| crystal | system | functional | remark | result |
|---|---|---|---|---|
| vapor-phase conversion of AlCl3 and SiCl3 into AlCl2 and SiCl4 by an abstraction mechanism | - | ωB97X-D3(BJ) | - | molar activation entropy from infinitely separated reactants along the doublet reaction path at 1 bar and 298 K -168.6 J/(mol K); ZPE contribution to ΔH‡ relative to the separated reactants on the doublet surface 2.2 kJ mol⁻¹ |
| an O vacancy near the interface of GeO2 on Ge(001) | 0.6 Å into the amorphous GeO2 from interface 1, total charge +1, reaction: among the atoms of Ge-H-Ge, a step that breaks Ge-H and forms Ge-Ge and O-H | HSE06 + transition-state theory with a kT/h prefactor | one path at one site in one model; a more direct path may be much lower; an end point may not be fully relaxed; may include a change elsewhere in the stack; more than one step, with one saddle converged; the path dips below its end; the products have a lower arrangement; not checked against measurements | decadic logarithm of the ZPVE-corrected rate constant of the reverse reaction in s⁻¹ at 125 °C 1.1; decadic logarithm of the ZPVE-corrected rate constant of the reverse reaction in s⁻¹ at 400 °C 6.2 |
| amorphous InGaZnO4 with 6.9 OH per nm² | MoO2Cl2 adsorbed on a full inhibitor layer of aniline (bound by aniline + OH* → C6H6N* + H2O; 4.3 per nm²), less one molecule per cell,, 1.16 nm² cell | transition-state theory on rev-vdW-DF2//r2SCAN+rVV10 | not checked against measurements; one patch of a glass that a learned potential made; the slab has a lower form; with estimated vibrations | activation energy for molecular desorption from the Arrhenius equation at 400 °C 0.68 eV; log10 k_des (k_des in s⁻¹) for desorption of the intact molecule at 250 °C 10.4; log10 k_des (k_des in s⁻¹) for desorption of the intact molecule at 400 °C 11.9; log10 k_des (k_des in s⁻¹) for desorption of the intact molecule at 550 °C 12.8 |
| 4-layer stack of H-MoTe2 in AbA BcB AbA BcB stacking | notation starts at the bottom, capitals mark anions, charge added by symmetric dual gating, carriers thermalized at 300 K, structure kept fixed, step is the potential change from the lower vacuum to the upper, each extrapolated to the plane centered between the outermost atoms | rev-vdW-DF2 with spin-orbit coupling | the same calculation in r2SCAN+rVV10 missed its lab check | step in electrostatic potential with 3×10¹³ free holes per cm² -12.5 mV; step in electrostatic potential with 1×10¹³ free holes per cm² -29.6 mV; step in electrostatic potential with 0.3×10¹³ free holes per cm² -48.3 mV; Δφ at zero carrier concentration -59.2 mV; potential step at an n-type carrier density of 0.3×10¹³ cm⁻² -59.4 mV; potential step at an n-type carrier density of 1×10¹³ cm⁻² -56.5 mV |